First-principles data

According to r2SCAN+rVV10, W3Te4S2 (P1) (remark: doubtful) has a CBM effective mass of 0.74 m_0.

According to r²SCAN, HgGa4As4Se (R3m) has a CBM effective mass of 0.04 m_0.

At the PBEsol level, NiGeO₃ (R3̄) shows a CBM effective mass of 1.34 m_0.

At the r2SCAN+rVV10 level, Pb₂CdSSe₂ (P3̄m1) (remark: doubtful) shows a CBM effective mass of 0.24 m_0.

At the EV93 level, K₄AuCl₃ (Pm3̄m) shows a CBM effective mass of 0.71 m_0.

According to PBEsol, Rb₃AuI₂ (I4/mmm) has a CBM effective mass of 0.58 m_0.

At the r²SCAN level, NbV₃Fe₄Sb₄ (P4̄3m) shows a CBM effective mass of 0.57 m_0.

According to HSE06, RbKLiAs (P2₁/m) has a CBM effective mass of 0.18 m_0.

At the PBEsol level, ordered Rb₂Sr₂As₀.₅P₀.₅Bi (I4mm) shows a CBM effective mass of 0.18 m_0.

At the r²SCAN level, AlSnO3 (P-31m) shows a CBM effective mass of 0.35 m_0.

According to PBEsol, Pb₆STe₅ (P3̄m1) (remark: doubtful) has a CBM effective mass of 0.12 m_0.

According to r2SCAN-L, CaZnW2O8 (I-4) has a CBM effective mass of 1.01 m_0.

According to N12, ordered MgP₀.₅As₁.₅ (Cmc2₁) has a CBM effective mass of 0.45 m_0.

At the LDA level, BaIn₂Te₂Se₂ (C2) shows a CBM effective mass of 0.28 m_0.

According to PBEsol, Y₃LuNi₄Sb₄ (P4̄3m) (remark: doubtful: the gap is so narrow that the bands may be inverted) has a CBM effective mass of 0.74 m_0.

According to r2SCAN+D3(BJ), Mg₂GaSbN₄ (Pmn2₁) has a CBM effective mass of 0.19 m_0.

According to r2SCAN+SOC, ordered In₀.₅Ga₀.₅BAs₂ (Amm2) (remark: doubtful: the gap is so narrow that the bands may be inverted) has a CBM effective mass of 0.23 m_0.

At the r²SCAN level, BeAg2SnTe3Se (P1) (remark: doubtful) shows a CBM effective mass of 0.24 m_0.

At the LDA level, PbCd₄Te₄Se (Imm2) shows a CBM effective mass of 0.32 m_0.

At the BEEF-vdW level, As₃PSe₆ (Pm) (remark: doubtful) shows a CBM effective mass of 0.23 m_0.

According to PBEsol, MgZn₂AsClI₂ (Pm) has a CBM effective mass of 0.20 m_0.

At the LDA level, Na₄OBrI (I4mm) shows a CBM effective mass of 0.28 m_0.

At the PBEsol level, BeZn₄S₄Se (R3m) shows a CBM effective mass of 0.18 m_0.

At the MVS level, Sn₂SiN₄ (P2₁/m) shows a CBM effective mass of 0.26 m_0.

According to HSE06, TiCrSi₃C₅ (P3m1) has a CBM effective mass of 0.85 m_0.

At the rVV10 level, Hg3As2Br2 (P-1) (remark: doubtful) shows a CBM effective mass of 0.28 m_0.

At the TM level, K₂HfCl₄Br₂ (I4/m) (remark: doubtful) shows a CBM effective mass of 1.81 m_0.

According to LDA, ordered Cs₀.₅Na₀.₅Cl (P4/nmm) has a CBM effective mass of 0.37 m_0.

At the LDA level, In₂Al₅P₄As₃ (R3m) shows a CBM effective mass of 0.34 m_0.

At the HLE17 level, YBiO2I2 (P4mm) shows a CBM effective mass of 0.33 m_0.

At the r²SCAN level, NaAuS (Cmcm) (remark: doubtful: two programs disagree under PBEsol) shows a CBM effective mass of 0.46 m_0.

According to TM, Cd₅ZnSTe₅ (P3m1) has a CBM effective mass of 0.10 m_0.